Calculated properties

[r²SCAN+rVV10] a free-standing (001) film of 6 cation layers cut from monoclinic (P21/c) ZrO2, 2×1 cell, bare, doped with 2 Nd for Zr and 1 O vacancy per 54 Å² cell, dopants in the middle layers (remark: not checked against measurements; the doped film is only metastable): mean CN_eff(Nd) = 7.1, average bond length d_avg at the Nd site = 2.407 Å, average atoms-in-molecules (AIM) charge on neodymium = 2.17 e, shortest Nd–Nd distance = 4.90 Å, smallest separation between neodymium and a vacant oxygen site = 2.19 Å, bond-vector change averaged over bonds far from the dopants = 0.15 Å